Computed values

Compound	Symmetry	Case	Functional	Remark	Result
Po3TeSe8	C2	-	rVV10	-	G_VRH 17.23 GPa; Young's modulus E in the Hill approximation 43.62 GPa; highest phonon frequency at q = 0 for the cell used in the calculation 164.1 cm⁻¹; ΔH_mix relative to TeSe2 (C2) and PoSe2 (C2) 4.222 meV atom⁻¹; ν_VRH 0.266
HgHfPd	P4/nmm	-	PBEsol	-	lowest optical-branch frequency at the BZ center (negative for an imaginary mode) 56.08 cm⁻¹
Ga5Hf3	Pmmm, #47	-	PBEsol	-	θD^el 319.7 K
HfS6Ti2	R-3, #148	-	rVV10	without LO-TO splitting	highest-frequency Γ mode without LO–TO splitting 330 cm⁻¹
AuV8	I4/mmm, #139	-2% biaxial strain in the (001) plane	PET-OMat-S (machine-learned potential)	without LO-TO splitting	highest-frequency Γ mode without LO–TO splitting 330 cm⁻¹
Au3BCa	P4mm, #99	-	AM05	-	DOS within ~0.2 eV of EF 0.247 states/eV per atom
ClFrI2K2	Cm, #8	-	PBEsol	doubtful	hole effective mass (harmonic mean over directions) 1.646 m0
Ti2Ru3Ga	P4/mmm	-	r2SCAN	-	a-axis lattice constant 3.060 Å; lattice parameter c 9.028 Å; D_calc 9.205 g/cc; average nearest-neighbor distance ⟨dNN⟩ 2.625 Å
BHfRh3	Pm-3m, #221	-	r2SCAN	-	a-axis lattice constant 4.096 Å; D_calc 12.03 g/cc; average nearest-neighbor distance ⟨dNN⟩ 2.218 Å
ordered Mg0.25Cd0.5Zn0.25Te	Pmm2, #25	-	PET-MAD-S 1.6 (machine-learned potential)	-	B0 39 GPa
ordered GeS1.25Te0.75	P3m1, #156	-	rVV10	-	B0 35 GPa
Cr3Ru4V	Im-3m, #229	-	PBEsol	-	DOS within ~0.4 eV of EF 1.320 states/eV per atom; spin polarization around the Fermi energy 54.32 %; G_VRH 79.72 GPa; Young's modulus E in the Hill approximation 217.1 GPa; highest phonon frequency at q = 0 for the cell used in the calculation 263.2 cm⁻¹; highest spin magnetic moment among all atomic sites 1.853 Bohr magnetons
ordered Al0.25Sc0.25In0.5N	Cmmm, #65	-	PBEsol	-	V/N 11.2 Å^3/atom
MgPtSc	Cmcm, #63	-3% biaxial strain in the (001) plane	rev-vdW-DF2	-	DOS within ~0.2 eV of EF 0.618 states/eV per atom; ΔE vs. the undeformed cell 18.44 meV atom⁻¹; mean biaxial stress (tension positive) -5.466 GPa
AlIrMo6	P4/mmm, #123	-	r2SCAN	-	V/N 15.2 Å^3/atom
Cu2SrTe2	I4/mmm, #139	+2.4% uniaxial strain along [100]	PET-MAD-S 1.6+D3(BJ) (machine-learned potential)	-	ΔE vs. the undeformed cell 4.049 meV atom⁻¹; uniaxial stress (+ tensile, − compressive) 2.222 GPa
BaZn	Cmcm, #63	-	optB88-vdW	-	V/N 34.3 Å^3/atom
CoFeRhSi	F-43m, #216	-	HSE12s	-	DOS within ~0.2 eV of EF 0.120 states/eV per atom; spin polarization around the Fermi energy 100 %; highest spin magnetic moment among all atomic sites 3.694 Bohr magnetons
ordered TaW0.5Mo0.5N2	Amm2, #38	-	PET-OMat-S (machine-learned potential)	-	formation energy from the elements -0.78 eV/atom
AsCaHMg	P4/nmm, #129	-	LDA+SOC	-	B0 50 GPa
HfPtSe6Ti	P3m1, #156	-	r²SCAN+D3(BJ)	-	V/N 22.9 Å^3/atom
CoHfMnRh	F-43m, #216	-	HSE06	without LO-TO splitting	highest-frequency Γ mode without LO–TO splitting 213 cm⁻¹
CoNiB2	Amm2	at 12 GPa	r2SCAN	-	DOS within ~0.2 eV of EF 0.461 states/eV per atom; Fermi-surface average of vF 3.655 10⁵ m/s; Drude ħω_p (rms average over x, y and z) 5.160 eV; orientation-averaged ρλ product 7.820 10⁻¹⁶ Ω m²
Nb2Sb3Ta	Imm2, #44	-	HSE06	-	calculated Eg 0.00 eV